Cl1 Cr1 I2, 2D form / PBE / average nearest-neighbor distance: 2.556 Å / out-of-plane distance between the outermost atoms: 3.400 Å / unit-cell parameter a: 6.553 Å / lattice constant b: 11.80 Å / mean bond length at the Cl site for 2-fold coordination: 2.392 Å / mean bond length at the I site for 2-fold coordination: 2.725 Å
(100) ε-Ag$_{3}$Sn surface, t$_{film}$ = 4.8 Å / PBEsol / average nearest-neighbor distance: 2.914 Å / slab thickness d between the centres of the outermost atoms: 2.538 Å / minimum nearest-neighbour distance: 2.908 Å
sodium telluride Na$_{2}$Te in Fm-3m, (111) face, t$_{film}$ = 12.3 Å / LDA / average nearest-neighbor distance: 3.056 Å / slab thickness d between the centres of the outermost atoms: 10.04 Å / minimum nearest-neighbour distance: 3.028 Å
FeNiB in Fmmm, (110) surface, 3.6 Å film / PBEsol / average nearest-neighbor distance: 1.963 Å / slab thickness d between the centres of the outermost atoms: 2.538 Å / minimum nearest-neighbour distance: 1.824 Å
Ge1 Sb2 Se2 Te2 in R3m, 2D form, 2 monolayers / rev-vdW-DF2 / average nearest-neighbor distance: 2.878 Å / out-of-plane distance between the outermost atoms: 24.43 Å / average spacing between neighboring layers: 13.50 Å
manganese zinc telluride MnZnTe$_{2}$ in Pnnm, (001) face, t$_{film}$ = 8.3 Å / LDA / average nearest-neighbor distance: 2.683 Å / slab thickness d between the centres of the outermost atoms: 8.499 Å / minimum nearest-neighbour distance: 2.677 Å
ruthenium palladium silicide RuPdSi$_{4}$ in R-3m, (11-20) face, t$_{film}$ = 4.0 Å / PBE / average nearest-neighbor distance: 2.424 Å / slab thickness d between the centres of the outermost atoms: 2.397 Å / minimum nearest-neighbour distance: 2.343 Å
(001) intermetallic AuGa surface in Pnma, t$_{film}$ = 9.5 Å / PBEsol / average nearest-neighbor distance: 2.608 Å / slab thickness d between the centres of the outermost atoms: 8.470 Å / minimum nearest-neighbour distance: 2.574 Å
(11-20) alpha-GeTe surface, t$_{film}$ = 6.3 Å / r²SCAN / average nearest-neighbor distance: 2.647 Å / slab thickness d between the centres of the outermost atoms: 4.057 Å / minimum nearest-neighbour distance: 2.537 Å
Si2CGe in P-4m2, (100) surface, 15.6 Å film / PBEsol / average nearest-neighbor distance: 2.063 Å / slab thickness d between the centres of the outermost atoms: 15.59 Å / minimum nearest-neighbour distance: 1.832 Å
magnesium cadmium zinc sulfide Mg$_{2}$CdZnS$_{4}$ in R-3m, (11-20) face, t$_{film}$ = 7.4 Å / PBEsol / average nearest-neighbor distance: 2.406 Å / slab thickness d between the centres of the outermost atoms: 5.869 Å / minimum nearest-neighbour distance: 2.268 Å
(11-20) As1 In3 P1 Sb1 surface in P3m1, t$_{film}$ = 6.5 Å / PBEsol / average nearest-neighbor distance: 2.617 Å / slab thickness d between the centres of the outermost atoms: 5.247 Å / minimum nearest-neighbour distance: 2.517 Å
cobalt silicide Co$_{3}$Si$_{2}$ in P-6m2, (11-20) face, t$_{film}$ = 5.6 Å / PBEsol / average nearest-neighbor distance: 2.279 Å / slab thickness d between the centres of the outermost atoms: 3.945 Å / minimum nearest-neighbour distance: 2.205 Å
beryllium bismuth iodide Be$_{2}$BiI in P3m1, (11-20) face, t$_{film}$ = 10.3 Å / PBEsol (remark: doubtful: the cells may differ in a second way, such as a distortion that only some of them made, so their differences needn't come from the stated change) / average nearest-neighbor distance: 2.397 Å / slab thickness d between the centres of the outermost atoms: 9.159 Å / minimum nearest-neighbour distance: 2.179 Å
(100) intermetallic VPtNi surface in Imm2, t$_{film}$ = 5.3 Å / PBEsol / average nearest-neighbor distance: 2.443 Å / slab thickness d between the centres of the outermost atoms: 3.772 Å / minimum nearest-neighbour distance: 2.416 Å
intermetallic CuNi$_{3}$, (111)-oriented film, approx. thickness 8 Å, Pt instead of the outermost Cu / PBEsol / average nearest-neighbor distance: 2.453 Å / out-of-plane distance between the outermost atoms: 6.210 Å / separation between a replacement atom and the closest atom in the rest of the thin film: 2.466 Å
(10-10) intermetallic PdAuSn$_{2}$ surface in P-3m1, t$_{film}$ = 3.7 Å / PBE / average nearest-neighbor distance: 2.710 Å / slab thickness d between the centres of the outermost atoms: 1.948 Å / minimum nearest-neighbour distance: 2.689 Å
(110) intermetallic NiCu$_{2}$ surface in Fm-3m, t$_{film}$ = 11.4 Å / PBEsol / average nearest-neighbor distance: 2.333 Å / slab thickness d between the centres of the outermost atoms: 9.819 Å / minimum nearest-neighbour distance: 2.319 Å
lanthanum gallium antimonide LaGaSb$_{2}$ in C222$_{1}$, (110) face, t$_{film}$ = 8.5 Å / PBEsol / average nearest-neighbor distance: 2.852 Å / slab thickness d between the centres of the outermost atoms: 8.458 Å / minimum nearest-neighbour distance: 2.551 Å
Ge1 Sb2 Te4 in R3m, 2D form, 1L / rev-vdW-DF2 / average nearest-neighbor distance: 2.979 Å / out-of-plane distance between the outermost atoms: 11.10 Å / unit-cell parameter a: 4.241 Å
(110) ordered PbTe$_{0.5}$Se$_{0.5}$ surface in Pmc2$_{1}$, t$_{film}$ = 16.1 Å / PBEsol / average nearest-neighbor distance: 2.977 Å / slab thickness d between the centres of the outermost atoms: 12.87 Å / minimum nearest-neighbour distance: 2.881 Å
(001) intermetallic WCu surface in Cmme, t$_{film}$ = 8.0 Å / LDA / average nearest-neighbor distance: 2.480 Å / slab thickness d between the centres of the outermost atoms: 5.742 Å / minimum nearest-neighbour distance: 2.408 Å
ordered Mg$_{0.5}$Zn$_{0.5}$O, (11-20)-oriented film, parent-cubic {110} orientation, thickness of about 8 Å, with replacement of the outermost zinc by copper / PBEsol / average nearest-neighbor distance: 1.907 Å / out-of-plane distance between the outermost atoms: 6.384 Å / separation between a replacement atom and the closest atom in the rest of the thin film: 1.828 Å
(010) anticotunnite Na$_{2}$S surface, t$_{film}$ = 4.3 Å / PBE / average nearest-neighbor distance: 2.643 Å / slab thickness d between the centres of the outermost atoms: 2.477 Å / minimum nearest-neighbour distance: 2.643 Å
Hf1 S2 Ta1 Te2 in P2/m, 2D form, 1L / PBE+D3(BJ) / average nearest-neighbor distance: 2.604 Å / out-of-plane distance between the outermost atoms: 3.916 Å / unit-cell parameter a: 3.545 Å / lattice constant b: 6.233 Å
tantalum telluride TaTe$_{4}$, (110)-oriented film, approx. thickness 9 Å, S instead of the outermost Te / PBEsol / average nearest-neighbor distance: 2.625 Å / out-of-plane distance between the outermost atoms: 7.658 Å / separation between a replacement atom and the closest atom in the rest of the thin film: 2.469 Å
(100) intermetallic ThBi$_{2}$ surface in P4/nmm, t$_{film}$ = 6.8 Å / r²SCAN / average nearest-neighbor distance: 3.231 Å / slab thickness d between the centres of the outermost atoms: 4.756 Å / minimum nearest-neighbour distance: 3.179 Å
Al5P3Sb2 in R3m, (11-20) surface, 6.1 Å film / PBE / average nearest-neighbor distance: 2.424 Å / slab thickness d between the centres of the outermost atoms: 5.008 Å / minimum nearest-neighbour distance: 2.332 Å
hafnium germanide Hf$_{2}$Ge in I4/mcm, (101) face, t$_{film}$ = 4.1 Å / PBEsol / average nearest-neighbor distance: 2.765 Å / slab thickness d between the centres of the outermost atoms: 2.545 Å / minimum nearest-neighbour distance: 2.753 Å
ZnSiN2 in P3m1, (11-20) surface, 7.7 Å film / PBE / average nearest-neighbor distance: 1.775 Å / slab thickness d between the centres of the outermost atoms: 6.744 Å / minimum nearest-neighbour distance: 1.642 Å
indium bromide InBr in Cmcm, (010) face, t$_{film}$ = 6.0 Å / PBEsol / average nearest-neighbor distance: 2.972 Å / slab thickness d between the centres of the outermost atoms: 3.466 Å / minimum nearest-neighbour distance: 2.972 Å
(100) intermetallic PdNi$_{5}$ surface in C2/m, t$_{film}$ = 11.3 Å / PBEsol / average nearest-neighbor distance: 2.407 Å / slab thickness d between the centres of the outermost atoms: 9.790 Å / minimum nearest-neighbour distance: 2.344 Å